When a neutral N interstitial in In3N2P (space group P1) (24-atom cell, from the pure elements) is calculated with MACE-MPA-0+D3(BJ) (machine-learned potential), the defect formation enthalpy ΔHf is 1.8 eV.
We ran optB88-vdW on a (100) film of SrCuO2 (~9 Å thick, outermost Cu replaced by Co) (remark: doubtful) and found that its electron spin polarization in an energy window around EF is -53.00 %.
We ran r²SCAN on neutral V_Se in NbSn2S4Se2 (space group C2/m, no. 12) (supercell of 27 atoms) and found that its density of states within about 0.4 eV of the Fermi energy is 0.283 states/eV per atom.
When Mg14CuAl (space group P-6m2) is calculated with r2SCAN+D3(BJ), the density of states within about 0.4 eV of the Fermi energy is 0.316 states/eV per atom.
When InGa2BP4 (space group Pm) is calculated with PBEsol, the mean atomic volume is 19 Å3/atom.
When a (100)-oriented surface of Nb2Co2In (space group P4/mbm, no. 127) (film thickness 3.5 Å) is calculated with HSE06 (remark: doubtful: it includes the strain energy of another functional's geometry), the E_surf is 1.5 J/m2.
We ran HSE06+D3 on a sheet of HBiSe2O6 (space group Cc, no. 9) (1 ML) and found that its computed Eg is 5.2 eV.
When a neutral Sc vacancy (site 2 of 2) in Sc2In3AlN6 (space group Pmm2) (48-atom cell) is calculated with PBEsol (remark: doubtful: the moment doesn't fit the electron count, so bands are partly filled on this k-mesh), the computed widest DOS gap near the Fermi level EF is 0.853 eV and the computed energy gap between occupied and unoccupied states is 0.000 eV.